First-principles data

When Fe4RuCo4Ni (Pm) is calculated with PBEsol (remark: doubtful: the cell and its end members may not have kept one structure), the energy of mixing ΔE_mix (reference states: Fe5Co4Ni and Ru5Co4Ni, both in space group P4/m) is 27.55 meV/atom.
We ran PBEsol on FeRu4Co4Ni (P4/m) (remark: doubtful: the cell and its end members may not have kept one structure) and found that its energy of mixing ΔE_mix (reference states: Fe5Co4Ni and Ru5Co4Ni, both in space group P4/m) is 89.13 meV/atom.